According to r2SCAN+rVV10, a Ti atom (in Cl2Ti; bonded to 2 Cl, and to N of the surface) of the adsorbed product of the step TiCl3* → TiCl2* + Cl* (earlier: TiCl4 dissociates at its bond to Cl) on bare (100) face of TiN (surface coverage 0.86 nm⁻²) (remark: the product may have lower forms) has an internuclear distance of the titanium-chlorine bond of 2.30 Å, an adsorbate–surface Ti–N bond length of 1.88 Å and a vertical position with respect to the top non-H surface atom prior to adsorption of 1.9 Å.